W2S3Se (space group P2/m, monoclinic) by r2SCAN+D3(BJ) → average distance from Se to its 3 nearest neighbors 2.527 Å
Nb2TeSeS2 (space group Pm) by rVV10 → average distance from Se to its 3 nearest neighbors 2.614 Å, average distance from Te to its 3 nearest neighbors 2.845 Å
Hf3Te2Se4 (space group Pm, monoclinic) by r2SCAN+D3(BJ) → average distance from Se to its 3 nearest neighbors 2.666 Å, average distance from Te to its 3 nearest neighbors 2.871 Å
HfZrTaSe6 (space group Cm) by r2SCAN+D3(BJ) → average distance from Se to its 3 nearest neighbors 2.648 Å
RbPt2Se2S (space group C2/m, monoclinic) by HSE06 → average distance from Se to its 3 nearest neighbors 2.468 Å, average distance from S to its 3 nearest neighbors 2.352 Å
HfZr2S2Te3Se (space group Cm, monoclinic) by r2SCAN+D3(BJ) → average distance from Se to its 3 nearest neighbors 2.687 Å, average distance from Te to its 3 nearest neighbors 2.895 Å
Y3In3Se5S (space group Cm, monoclinic) by PBEsol → average distance from Se to its 3 nearest neighbors 2.851 Å, average distance from S to its 3 nearest neighbors 2.691 Å
W2MoSe4Te2 (space group Cm, monoclinic) by HSE06+D3 → average distance from Se to its 3 nearest neighbors 2.520 Å